Crystal & Symmetry & Method & Mean Bader atomic volume of titanium [Å^3] & Mean Bader atomic volume of ruthenium [Å^3] & Mean Bader atomic volume of boron [Å^3] \\
\hline
Ti2RuB2 & No. 127 & r2SCAN & 8.5 & 16.7 & 10.4 \\